Simulation summary

r²SCAN predicts that rhombohedral Re4Zn3Si5O6N10 (R3m) (spin polarization neglected) has a theoretical band gap of 2.4 eV.
r²SCAN gives orthorhombic nickel monophosphide (NiP) (Cmcm) a formation energy of -0.2 eV/atom.
r²SCAN gives hexagonal Ga2Gd (P6/mmm) a largest atomic moment of 7.17 μB, a magnetisation of 0.00 T, a size of the spin polarisation at Fermi level of 0.00 % and a lead of parallel spins over the best other order of -9 meV per magnetic atom.
r²SCAN gives Li3CuMgBeAl4Se2S8 (P1) a density of 2.68 g/cm³, an energy above competing phases of 36 meV/atom and a cohesive energy of 4.15 eV/atom.
r2SCAN+rVV10 predicts that orthorhombic Rb3Mg3CH3Br8 (Ama2) has a volume of 25 Å³/atom.
HSE06+D3 predicts that TlBi3In7SbS18 (Pm) has a formation energy of -0.6 eV/atom.
PBE0 gives Ba7Ca8Ni(O2)16 (P1) a theoretical least direct gap of 4.09 eV, a density of 4.35 g/cm³ and an energy above competing phases of 87 meV/atom.
r²SCAN predicts that triclinic Cs2K2Ge3Ta2SiO15 (P1) has a share of the equilibrium shape on its main form of face of 73 % and an elongation of the equilibrium shape of 1.09.